| formula | space group | system | theory | remark | result |
|---|---|---|---|---|---|
| amorphous In-Zn-O with In:Zn = 1:1 | - | Zn atom (neighbours O at 1.95, 1.99 and 2.05 Å; H at 1.64 Å; nearest metal In at 2.87 Å; 1.64 Å from the defect) at interstitial H (charge -1; as H on metal; nearest metals Zn at 1.6 Å, In at 2.1 Å, In at 2.3 Å, Zn at 2.6 Å and Zn at 3.1 Å) | HSE06 ΔSCF on r2SCAN geometries | not checked against measurements; a learned potential made the glass; usually not the lowest form at this charge; includes a lasting rearrangement of the glass; without the cell's charged background, about 0.2 eV higher per unit of positive charge | Zn 2p binding energy relative to the average for zinc in the defect-free film 0.41 eV |
| amorphous In-Ga-Zn oxide (In:Ga:Zn = 1:3:2) | - | O atom (bonded to 3 Ga at 1.84 to 1.89 Å), defect-free, quenched sample 5 | HSE06 on r2SCAN geometries | such values missed their lab check; a learned potential made the glass | C_Q (e²qQ/h) of ¹⁷O 5.56 MHz |
| Al(N(CH₃)₂)Cl* decomposition to AlCl* and N(CH₃)₂* on the Al termination of RuAl(100) | - | - | rev-vdW-DF2 | this method missed its lab check | activation energy (Ea) relative to the adsorbed reactant state 1.05 eV |
| otherwise H-covered Si(001)-2×1 | - | reaction Si2H6(g) → SiH3* + SiH3* (dissociative adsorption) at the two atoms of one dimer (bare Ge and bare Ge), 2.36 nm² cell | transition-state theory on RPBE//r2SCAN+rVV10 | r2SCAN+rVV10 missed its lab check on barriers | log₁₀ of the rate of crossing the barrier from the gas, per free site, in s⁻¹, at p = 1 Torr and T = 400 °C -6.6; log₁₀ of the rate of crossing the barrier from the gas, per free site, in s⁻¹, at p = 1 Torr and T = 600 °C -4.6; log₁₀ of the rate of crossing the barrier from the gas, per free site, in s⁻¹, at p = 1 Torr and T = 800 °C -3.3; log₁₀ of the rate of crossing the barrier from the gas, per free site, in s⁻¹, at p = 1 Torr and T = 1000 °C -2.4 |
| freestanding (1̄11)-oriented monoclinic ZrO₂ (P21/c) thin film with a thickness of 8 cation layers | - | bare slab, in-plane cell relaxed, areas from the unrelaxed cell | r2SCAN+rVV10 | not checked against measurements | lower principal in-plane strain from the bulk's lattice (positive if tensile) -0.96 %; higher principal in-plane strain from the bulk's lattice (positive if tensile) -0.21 %; energy gained by relaxing the in-plane lattice 3.2 meV per cation |
| Ca-substituted Pbca HfO₂ (antipolar orthorhombic), Ca/(all cations) = 3.12%, compensating O vacancy site fraction = 1.56% | - | coherent with the (001) plane of the polar phase at +3% biaxial strain, in its own most stable orientation, one SQS supercell (Hf₃₁CaO₆₃) | r2SCAN+rVV10 | not checked against measurements | film energy relative to the polar orthorhombic phase (Pca2_1) film -37.6 meV per formula unit |
| amorphous Si₃N₄ with 4.3×10¹⁴ cm⁻² NH₂ and 4.3×10¹⁴ cm⁻² NH | - | MoO2Cl2 adsorbed on a full inhibitor layer of pinacolborane (bound by HBpin + H* → BC6H12O2* + H2; 1.7 per nm²), less one molecule per cell,, 1.16 nm² supercell | optB88-vdW//r2SCAN+rVV10 | not checked against measurements; one patch of a glass that a learned potential made; the slab has a lower form | adsorption energy of the intact molecule, negative when bound -1.51 eV |
| Ce-doped o-HfO₂ (Pca2₁) at 12.5% of the cation sites, with the dopants layered in successive adjacent cation planes perpendicular to a | - | Hf₂₈Ce₄O₆₄ supercell, zero stress | PBEsol | not checked against measurements | mean optical dielectric constant 5.50 |
| H⁺ + O + 2e⁻ channel in the electron ionization of gas-phase OH | - | - | r2SCAN-D4//ωB97X-D3(BJ) | not checked against measurements | thermochemical onset at 0 K 18.04 eV |
| wet-etch step in which NH₃ in water breaks the In-O bond of the In₂O₃ cluster model In(OH)₂(H₂O)-OIn(OH)₂(H₂O) | - | extra explicit waters: 3, etchant: 1 M, path: new group binds to the metal first | ωB97M-V/C-PCM//B3LYP-D4 | this method missed its lab check; includes the metal's uptake of water; the metal may hold too few waters; forms with a further bridge, which can be much lower, were left out | Gibbs free energy of association of the separated reactants into the reactant complex at 25 °C -61.8 kJ mol⁻¹; G(TS1) − G(separated reactants) for In–N formation at 25 °C -38.0 kJ mol⁻¹; ΔG(INT) relative to isolated reactants (bond unbroken, new metal-bound group other than H₂O, T = 25 °C) -95.8 kJ mol⁻¹; Gibbs energy at 25 °C of the second transition state, where the indium–oxygen bond breaks, referenced to infinitely separated reactants -48.0 kJ mol⁻¹; Gibbs free energy of the product complex relative to the separated reactants at 25 °C -52.5 kJ mol⁻¹ |
| elementary step CF₃C(O)CC(O)CF(O)O* + * → CF₃C(O)CCO* + OCFO* on Cu(111) | - | - | RPBE//rev-vdW-DF2 | not checked against measurements | ΔE of reaction with adsorbates at infinite separation -2.13 eV |
| N vacancy near the interface of SiO₂ on Si₃N₄ | - | distance to interface 1 = 0.7 Å, in a-Si₃N₄, Si coordination number 3 | HSE06 | one site in one model; the defect moves or rebonds away from this site; this method missed its lab check | U_eff = E(q+1) + E(q−1) − 2E(q) at q = 0 -0.66 eV |
| an O vacancy holding two H in amorphous In-Ga-Zn oxide (In:Ga:Zn = 2:3:1) | - | mean over sites, Fermi level at the conduction band minimum, against ½O2 and ½H2 | r2SCAN | a learned potential made the glass; not checked against measurements | formation energy in charge state +2 2.72 eV; formation energy in charge state 0 4.08 eV |
| gaseous CrO2F | - | name: fluorodioxochromium | ωB97M-V//ωB97X-D3(BJ) | not checked against measurements; spin-contaminated | vertical photodetachment energy of the anion 3.74 eV |
| t-HfO₂ (101) slab in vacuum (P42/nmc, 5 cation layers) | - | indexed with a = 3.6 Å, b = 3.6 Å, c = 5.2 Å, 2 × (O → 2 F) per 45 Å² surface cell on each side | r2SCAN+rVV10 | not checked against measurements; it may have no barrier to the lower form; only metastable | surface stress f along the 7.13 Å cell axis (f > 0 for tension) 1.05 N/m; surface stress τ transverse to the 7.13 Å unit-cell edge (τ > 0 tensile) 3.56 N/m; absolute shear surface stress along the 7.13 Å lattice vector 0.12 N/m |
| bare Ru(0001) slab | - | bis(2,4-dimethylpentadienyl)ruthenium adsorbed on a full inhibitor layer of aniline (bound by aniline → C6H6N* + ½ H2; 1.9 per nm²), less one molecule per cell,, 1.57 nm² supercell | optB88-vdW//r2SCAN+rVV10 | not checked against measurements | adsorption energy of the intact molecule, negative when bound -1.82 eV |
| (Al, F) co-doped rutile TiO₂ with 1 Al replacing Ti and 1 F replacing O in 8 formula units | - | (101) film with in-plane lattice fixed to IrO₂, most favorable arrangement found, P1 symmetry, in the ideal rutile frame, one domain, fixed-cell response at 0 K | PBEsol | the same calculation in r2SCAN+rVV10 missed its lab check; for one orientation of the dopants; r2SCAN+rVV10 missed a lab check of how strain shifts anatase's soft mode; undoped rutile TiO2 comes out much too soft | induced OOP polarization at 1 MV/cm (dielectrically softer sense) 10.24 μC/cm2; stored energy density at an out-of-plane field of 1 MV/cm in the softer direction 4.87 J/cm³ |
| dried a-SiO₂ with strained, exposed Si atoms and 1.4 free OH groups per nm² | - | Ta atom (bonded to 5 Cl, and to O of the surface) of intact adsorbed TaCl5, adsorption density 0.69 nm⁻² | r2SCAN+rVV10 | one small patch, and a learned potential made the glass; the surface is metastable, as it has a lower form; at best metastable, as a reacted form is lower; a bond of the surface opens | Ta-Cl bond length (min) 2.31 Å; longest Ta–Cl bond length 2.40 Å; adsorbate–surface Ta–O bond length 1.97 Å; height along the surface normal, measured from the adsorbate-free slab's topmost heavy atom 0.7 Å |
| gas-phase dissociation GaMe2(SiCl3) → GaMe(SiCl3) + CH3 | - | - | ωB97M-V//ωB97X-D3(BJ) | not checked against measurements | D_0 3.18 eV |
| metathesis reaction TiCl₄ + SiH(CH₃)₃ → TiHCl₃ + SiCl(CH₃)₃ in the gas phase | - | - | r2SCAN-D4//ωB97X-D3(BJ) | not checked against measurements | H(products) − H(reactants) at 298 K 70.4 kJ mol⁻¹ |
| anatase TiO2 | I41/amd | Cu on Ti's site, charge +2, spin 5/2, about Cs symmetry, nucleus: Cu with 6 O at 1.93 to 2.01 Å, part of the defect and with the most spin | r2SCAN on HSE06 geometries | transition-metal guests' couplings missed their lab check; a lower, rearranged state exists; the orbital term is left out, and may be large | axial hyperfine parameter b of copper-63 (A∥ = a_iso + 2b) -1.50 MHz |
| GaAl₇N₈ | Cm | lanthanum at the gallium position, ordered alloy, at the chemical-potential limit that minimizes the defect formation energy, μ_La = -2.21 eV and μ_Ga = -0.27 eV referenced to the elements | r2SCAN with HSE06 band edges | not converged with the cell's size; not checked against measurements | ΔEf(q = 0) with the Fermi energy at the VBM 3.52 eV; ΔEf(q = -1) with the Fermi energy at the VBM 9.30 eV; E_form (EF at midgap) 3.52 eV |
| amorphous In-Zn oxide (In:Zn = 5:1) | - | Zn atom (neighbours O at 1.94, 2.03 and 2.07 Å; H at 1.72 and 1.77 Å; nearest metal Zn at 2.82 Å; 1.72 Å from the defect) at an O vacancy holding two H (charge +1; as two H on metals; the missing O was bonded to 4 In and 1 Zn; nearest metals Zn at 1.9 Å, In at 2.4 Å, In at 2.6 Å, In at 2.8 Å and In at 2.8 Å) | r2SCAN | a learned potential made the glass; the structure isn't a minimum in HSE06; the isotropic part lacks core polarization; this form is never the stable one in HSE06 | isotropic ⁶⁷Zn hyperfine coupling constant -56.4 MHz; principal ⁶⁷Zn HFCC (smallest in magnitude) -42.5 MHz; principal ⁶⁷Zn hyperfine coupling constant of intermediate magnitude -57.8 MHz; largest-magnitude principal component of the zinc-67 hyperfine interaction -68.9 MHz |
| CH₃CHC* on Si-terminated Mo₃Si(110) | - | - | rev-vdW-DF2 | this method missed its lab check | formation energy ΔEf with respect to gaseous CH₄ and H₂ 2.59 eV |
| a-Al₂O₃ with a surface OH coverage of 7.2 per nm² | - | reaction [C2H3O2]* + Mo(C6H6)2 → [C2H3O2]Mo(C6H6)* + C6H6 at a full inhibitor layer of acetic acid (bound by AcOH + OH* → C2H3O2* + H2O; 5.4 per nm²), less one molecule per cell,, 1.11 nm² supercell | rev-vdW-DF2//r2SCAN+rVV10 | not checked against measurements; a lower path may exist; from a constrained structure, not a true saddle; one patch of a glass that a learned potential made; the constraint may raise the top; the reference layer relaxed to a lower form; the slab has a lower form; the true top may be higher | activation energy from the adsorbed state 2.34 eV |
| CH₃NHCH₂C(a) → CH₃NHCHC(a) + H(a) on the Ni(111) facet | - | - | harmonic transition-state theory on optB88-vdW//rev-vdW-DF2 | the same calculation in rev-vdW-DF2 missed its lab check on barriers | decadic logarithm of the forward rate coefficient in s⁻¹ at 200 °C 6.3; decadic logarithm of the forward rate coefficient in s⁻¹ at 300 °C 7.5; decadic logarithm of the forward rate coefficient in s⁻¹ at 400 °C 8.3; log10(k_rev/s⁻¹) at 300 °C, per site at unit coverages 5.6 |
| Mo(C₂H₄)Br₃ on Mo(110) | - | - | rev-vdW-DF2 | some starts fell apart, so it may be short-lived | carbon–carbon bond length in the adsorbate 1.51 Å; length of the C–H bond in the adsorbed state 1.14 Å |
| reaction Co(acac)* → Co(CH3C(O)CHC(CH2)O)* + H* on Co/Si-terminated CoSi(100) | - | acac: acetylacetonate | harmonic transition-state theory on rev-vdW-DF2 | this method missed its lab check on barriers | decadic logarithm of the forward rate coefficient in s⁻¹ at 200 °C 4.6; decadic logarithm of the forward rate coefficient in s⁻¹ at 300 °C 6.0; decadic logarithm of the forward rate coefficient in s⁻¹ at 400 °C 6.9; log10(k_rev/s⁻¹) at 300 °C, per site at unit coverages 7.2 |
| bare Co(0001) slab | - | reaction Ru(EtCp)2 → Ru(EtCp)* + EtCp* (Ru(EtCp)2 = bis(ethylcyclopentadienyl)ruthenium), at a gas pressure of 10 Pa, in a 0.84 nm² simulation cell | transition-state theory on r2SCAN+rVV10 | this method missed its lab check on sticking probabilities; a higher saddle may lie on the way; a lower, reacted state exists; crowded by its periodic images | Arrhenius activation energy Ea with the adsorbed state as initial state, T = 250 °C 0.63 eV; lg(A/s⁻¹) for the forward reaction of the adsorbed reactant, T = 250 °C 12.4; log10 of the surface reaction rate constant relative to the adsorbed state, k in s⁻¹, T = 250 °C 6.3; lg(k_rev/s⁻¹), T = 250 °C -2.0; log10 of forward reaction events per site per second at 250 °C, disregarding the reverse reaction 4.1 |
| ZrO₂ (Pca2₁) doped with C at 3.12% of the cation sublattice | - | stress-free, Zr₃₁CO₆₄ SQS supercell, one configuration | r2SCAN+rVV10 | not checked against measurements | theoretical band gap (counting any defect levels) 4.11 eV |
| perovskite-structured LaAlO₃ | - | (001) film at +1% biaxial strain, space group Imma, pseudocubic axes a ≤ b, single domain at 0 K and fixed strain | LDA | not checked against measurements | through-thickness large-signal dielectric constant κ for a ±1 MV/cm field swing 24.2; induced polarization along the film normal at E = 1 MV/cm 2.06 μC/cm2; out-of-plane energy storage density at 1 MV/cm 1.03 J/cm³ |
| OSG (SiCOH) with one methyl group per three Si atoms (modeled as Si₃₀C₁₀O₅₅H₃₀) | - | reaction Si-CH3 + H2 → Si-H + CH4 of one molecule with one Si-CH3 bond, one bond chosen as representative, 1.84 Å long, coordination 3 O + 1 C at the attacked Si and 3 H + 1 Si at the leaving C, angles to the bond at that C 111°, 111°, 111° | r2SCAN+rVV10 | not checked against measurements; the glass is a bond-switching model | insertion energy of the intact molecule from the gas phase to a site beside the bond in the empty glass -0.06 eV |